Simulation summary

| Formula | System | Theory | Closest Cl···Zr contact, Cl of the molecule to Zr of the surface [Å] | Shortest molybdenum–sulfur distance, from the molecule to an inhibitor [Å] | Height of the precursor Mo atom above the topmost heavy atom of the undisturbed layer [Å] | net Bader charge of the adsorbed molecule [e] |
|---|---|---|---|---|---|---|
| hydroxylated monoclinic ZrO2(-111), with 4.5 bridging OH per nm² | MoCl5 adsorbed on a full inhibitor layer of butanethiol (bound by BuSH + OH* → C4H9S* + H2O; 3.0 per nm²), less one molecule per cell,, 1.33 nm² cell | r2SCAN+rVV10 | 2.78 | 2.36 | -1.6 | -0.49 |